DFT results

crystal, space group, case, method, remark, result
"TiSi2(001) (Strukturbericht C54, clean surface)", -, "surface Ti atom (bonded to 8 Si, and to Cl and Mo of the adsorbate; level with the adsorbate-free surface's top heavy atom; one of 2 alike) beside reacted MoCl5 (split into Cl3Mo (on Si and Ti) and 2 × Cl (on Ti)), surface concentration Γ = 0.64 nm⁻²", r2SCAN ΔSCF on r2SCAN+rVV10 geometries, "its lab check passed, but had no case like this; the thin slab distorts; the surface is metastable, as it has a lower form; may be in another magnetic state; other products may be lower; may include a change of magnetic state", titanium 2p3/2 core-electron binding energy shift (ΔCEBE) from the same level in the substrate 0.22 eV; Ti 2p3/2 final-state shift vs. the substrate line -0.76 eV
c-silicon, -, "O at a substitutional site (O_{Si}), total magnetic moment 0 μB for q = 0 and 1 μB for q = -1", HSE06, "it has rearranged away from the named sites; from an extrapolated curve; such barriers missed their lab check, and real ones can be far lower", "classical electron trapping barrier from configuration-coordinate potential energy curves, defect charge 0 before capture 0.01 eV"
wurtzite zinc(II) oxide, "P63mc, #186", "Ag substituting for Zn (Ag_{Zn}), ground-state configuration in each charge state", HSE06, a doubtful electronic state; not checked against measurements, "hydrostatic strain-induced shift in formation energy for charge state q = 0 at ΔV/V = -1.5% 97 meV; hydrostatic strain-induced shift in formation energy for charge state q = 0 at ΔV/V = +1.5% -95 meV; formation energy at +2% (001) biaxial strain relative to the unstrained crystal, q = 0 -230 meV; formation energy at -1% strain under [100] uniaxial stress relative to the unstrained crystal, charge state 0, energetically most favourable orientation 22 meV"
In2O3 in the Ia-3 structure with 1.56% substitution of In by Mo (4.8×10²⁰ cm⁻³), -, "periodic neutral impurity centers of point group -3, first coordination shell of 6 O, pristine r2SCAN lattice vectors, non-SOC calculation", r2SCAN, "the same calculation in HSE06 missed its lab check; another form is close in energy, and other methods may prefer it; dopant states pin the Fermi level, so the carrier count is an estimate", "computed Eg(doped) − Eg(undoped), taken between host-like band edges 0.041 eV"
monoclinic ZrO2, P21/c, "C on O's site next to Sr on Zr's site, charge -1, spin 1/2, on the O site with 3 Zr at a mean 2.09 Å, about C1 symmetry, nucleus: C with 1 O at 1.44 Å and 2 Zr at 2.16 to 2.27 Å, part of the defect and with the most spin", PBEsol on HSE06 geometries, -, isotropic ¹³C hyperfine coupling constant 52.7 MHz; ¹³C anisotropic hyperfine parameter b (A∥ = a + 2b) 54.8 MHz; integrated spin magnetization in the atom's Voronoi volume 0.629 electrons
bare Ir(111) surface, -, "ordered monolayer of the carboxylic acid C12H24O3 (R-COOH → RCOO* + ½ H2, R = 11-hydroxyundecyl)", rev-vdW-DF2, this kind of calculation missed its lab check, "grafting density giving the lowest per-molecule energy (of 3.93, 4.49 and 5.24) 4.49 molecules/nm²"
surface step HCOOH* + I* → HCOO* + HI* on an Mo(110) slab carrying 5.3 preadsorbed I atoms per nm², -, A = 1.12 nm², r2SCAN+rVV10//rev-vdW-DF2, "not checked against measurements; the layer rearranges into a higher form than its reference, and a lower one may exist", ΔE of reaction with adsorbates at infinite separation 0.85 eV
encounter complex for gas-phase conversion of Ti(CH3)Cl3 and AlCl3 into TiCl4 and Al(CH3)Cl2 by ligand exchange, -, spin-zero state, ωB97X-D3(BJ), -, Ti-C bond length (bond that breaks during the reaction) 2.01 Å; titanium-carbon bond order from Mayer analysis for the bond that the reaction breaks 1.24; Al-Cl bond length (bond that breaks during the reaction) 2.22 Å; aluminum-chlorine bond order from Mayer analysis for the bond that the reaction breaks 0.74; Ti–Cl distance (bond formed in the reaction) 2.45 Å; MBO of the Ti–Cl bond that forms in the reaction 0.59